DFT results

With PBEsol, we obtain for a neutral Hf-site vacancy (next to 12 Fe, 1 Hf and 3 Mo) in Hf3MoFe8 (space group Cm, No. 8) (simulation box of 36 atoms) a mean outward relaxation of the nearest neighbours around the defect of -0.074 Å and a maximum atomic displacement in the host lattice of 0.265 Å.
With r2SCAN, we obtain for a neutral Si antisite on the Ge site (site 1 of 2) in ordered Ge0.75Si0.25O2 (space group C2, No. 5) (simulation box of 24 atoms) a mean outward relaxation of the nearest neighbours around the defect of -0.121 Å and a maximum atomic displacement in the host lattice of 0.135 Å.
With r2SCAN, we obtain for a neutral C-site vacancy in Ni6In2C (space group Fm-3m, No. 225) (simulation box of 36 atoms) a mean outward relaxation of the nearest neighbours around the defect of -0.019 Å and a maximum atomic displacement in the host lattice of 0.042 Å.
Calculations on a neutral Cu antisite on the Sc site (9-fold site) in Sc2Cu2Si3 (space group P21/m, No. 11) (simulation box of 28 atoms) with r2SCAN yield a mean outward relaxation of the nearest neighbours around the defect of -0.013 Å and a maximum atomic displacement in the host lattice of 0.115 Å.
Calculations on a neutral Al-site vacancy (site 3 of 3) in ordered Ga0.5Al0.5As (space group Pm, No. 6) (simulation box of 48 atoms) with r2SCAN yield a mean outward relaxation of the nearest neighbours around the defect of -0.143 Å and a maximum atomic displacement in the host lattice of 0.164 Å.
Calculations on a neutral Si-site vacancy (site 3 of 7) in ordered Ge0.1875Si0.8125 (space group P1, No. 1) (simulation box of 32 atoms) with r2SCAN yield a mean outward relaxation of the nearest neighbours around the defect of -0.517 Å and a maximum atomic displacement in the host lattice of 1.937 Å.
Calculations on a neutral Bi-site vacancy in Ti6PdBi (space group Pm-3, No. 200) (simulation box of 32 atoms) with r2SCAN yield a mean outward relaxation of the nearest neighbours around the defect of -0.046 Å and a maximum atomic displacement in the host lattice of 0.046 Å.
Calculations on a neutral Hf antisite on the In site (next to 4 Hf, 2 In and 6 Ti) in Hf2Ti4In3 (space group C2/m, No. 12) (simulation box of 27 atoms) with r2SCAN yield a mean outward relaxation of the nearest neighbours around the defect of -0.010 Å and a maximum atomic displacement in the host lattice of 0.077 Å.
With rVV10, we obtain for a neutral Se-site vacancy (site 2 of 4) in HfZr2TaSe8 (space group P2/m, No. 10) (simulation box of 24 atoms) a mean outward relaxation of the nearest neighbours around the defect of 0.343 Å and a maximum atomic displacement in the host lattice of 0.488 Å.
With r2SCAN, we obtain for a neutral Zn-site vacancy (next to 4 S) in ordered Cd0.25Zn0.75S0.5Se0.5 (space group R3m, No. 160) (simulation box of 32 atoms) a mean outward relaxation of the nearest neighbours around the defect of 0.009 Å and a maximum atomic displacement in the host lattice of 0.219 Å.
With r2SCAN, we obtain for a neutral Co-on-Y antisite in YCoF5 (space group C2/c) (28-atom cell) a mean outward relaxation of the nearest neighbours around the defect of -0.019 Å and a maximum atomic displacement in the host lattice of 0.180 Å.
Calculations on a neutral Cu antisite on the In site in MgCuIn4 (space group I4/mcm, No. 140) (simulation box of 24 atoms) with r2SCAN (remark: doubtful: a label or description may not fit the structure that was computed) yield a mean outward relaxation of the nearest neighbours around the defect of -0.147 Å.
Calculations on a neutral Pd antisite on the P site in YPd4P2 (space group P42/mnm, No. 136) (simulation box of 28 atoms) with r2SCAN yield a mean outward relaxation of the nearest neighbours around the defect of 0.196 Å and a maximum atomic displacement in the host lattice of 0.289 Å.
With r2SCAN, we obtain for a neutral P-on-N antisite (site 1 of 2) in Ga6N2P3As (space group P3m1) (36-atom cell) a mean outward relaxation of the nearest neighbours around the defect of 0.258 Å and a maximum atomic displacement in the host lattice of 0.321 Å.
With r2SCAN, we obtain for a neutral Al-site vacancy (site 3 of 6) in PtNiCu2Al6 (space group P3m1, No. 156) (simulation box of 30 atoms) a mean outward relaxation of the nearest neighbours around the defect of -0.043 Å and a maximum atomic displacement in the host lattice of 0.180 Å.
Calculations on a neutral Cu-on-Co antisite in TaCo2Cu (space group P4/mmm) (32-atom cell) with r2SCAN yield a mean outward relaxation of the nearest neighbours around the defect of 0.018 Å and a maximum atomic displacement in the host lattice of 0.069 Å.
Calculations on a neutral U-site vacancy in Li2UN2 (space group P-3m1, No. 164) (simulation box of 30 atoms) with PBEsol yield a mean outward relaxation of the nearest neighbours around the defect of 0.242 Å and a maximum atomic displacement in the host lattice of 0.423 Å.
With r2SCAN, we obtain for a neutral Se-site vacancy (next to 3 Co) in Sr2CoZnO2Se2 (space group Cm, No. 8) (simulation box of 32 atoms) (remark: doubtful: the cell, or its vacuum, may be too small for this result) a mean outward relaxation of the nearest neighbours around the defect of 0.813 Å and a maximum atomic displacement in the host lattice of 0.862 Å.
With r2SCAN, we obtain for a neutral Ni antisite on the Pt site (next to 7 Al and 1 Ni) in Pt3NiCuAl7 (space group Amm2, No. 38) (simulation box of 24 atoms) a mean outward relaxation of the nearest neighbours around the defect of -0.089 Å and a maximum atomic displacement in the host lattice of 0.135 Å.
With r2SCAN, we obtain for a neutral As antisite on the Sb site in In6PAs3Sb2 (space group P-4m2, No. 115) (simulation box of 24 atoms) a mean outward relaxation of the nearest neighbours around the defect of -0.126 Å and a maximum atomic displacement in the host lattice of 0.133 Å.
Calculations on a neutral Ga antisite on the P site (next to 3 Ga and 1 In) in In2Ga4P3Sb3 (space group P3m1, No. 156) (simulation box of 48 atoms) with r2SCAN yield a mean outward relaxation of the nearest neighbours around the defect of -0.025 Å and a maximum atomic displacement in the host lattice of 0.081 Å.
With r2SCAN, we obtain for a neutral Al antisite on the In site (site 1 of 3) in ordered Sc0.5In0.375Al0.125N (space group Pm, No. 6) (simulation box of 32 atoms) a mean outward relaxation of the nearest neighbours around the defect of -0.124 Å and a maximum atomic displacement in the host lattice of 0.172 Å.
With r2SCAN, we obtain for a neutral C antisite on the N site in Ti4NbC3N2 (space group R-3m, No. 166) (simulation box of 40 atoms) a mean outward relaxation of the nearest neighbours around the defect of -0.010 Å and a maximum atomic displacement in the host lattice of 0.017 Å.
Calculations on a neutral Hf-site vacancy in Hf2CSi (space group P63/mmc, No. 194) (simulation box of 32 atoms) with PBEsol yield a mean outward relaxation of the nearest neighbours around the defect of 0.096 Å and a maximum atomic displacement in the host lattice of 0.198 Å.
With r2SCAN, we obtain for a neutral Al-site vacancy (11-fold site) in CaPd4Al6 (space group P-6m2, No. 187) (simulation box of 33 atoms) a mean outward relaxation of the nearest neighbours around the defect of -0.013 Å and a maximum atomic displacement in the host lattice of 0.186 Å.
With r2SCAN, we obtain for a neutral Mg vacancy in Mg2Pt9Ga (space group P4/mmm) (24-atom cell) a mean outward relaxation of the nearest neighbours around the defect of -0.035 Å and a maximum atomic displacement in the host lattice of 0.099 Å.
Calculations on a neutral La-site vacancy in La2YGaN (space group P4/mmm, No. 123) (simulation box of 30 atoms) with r2SCAN yield a mean outward relaxation of the nearest neighbours around the defect of 0.063 Å and a maximum atomic displacement in the host lattice of 0.438 Å.
Calculations on a neutral La-site vacancy (next to 2 As and 4 Se) in La8As3Se5 (space group R-3m, No. 166) (simulation box of 32 atoms) with r2SCAN yield a mean outward relaxation of the nearest neighbours around the defect of 0.057 Å and a maximum atomic displacement in the host lattice of 0.070 Å.
Calculations on a neutral vanadium antisite on the Co site (4-fold site) in Co4NiVS8 (space group R3m, No. 160) (simulation box of 28 atoms) with PBEsol yield a mean outward relaxation of the nearest neighbours around the defect of 0.090 Å and a maximum atomic displacement in the host lattice of 0.095 Å.
Calculations on a neutral Mn-site vacancy in LaPdMnGe2 (space group I-4m2, No. 119) (simulation box of 25 atoms) with PBEsol yield a mean outward relaxation of the nearest neighbours around the defect of -0.105 Å and a maximum atomic displacement in the host lattice of 0.130 Å.
Calculations on a neutral Mn antisite on the I site in Mn2GeI6 (space group P-31m, No. 162) (simulation box of 27 atoms) with r2SCAN+rVV10 (remark: not the ground state) yield a mean outward relaxation of the nearest neighbours around the defect of -0.904 Å and a maximum atomic displacement in the host lattice of 2.591 Å.
With r2SCAN, we obtain for a neutral Zn antisite on the Sc site in ScRhNiZn (space group F-43m, No. 216) (simulation box of 32 atoms) a mean outward relaxation of the nearest neighbours around the defect of -0.091 Å and a maximum atomic displacement in the host lattice of 0.102 Å.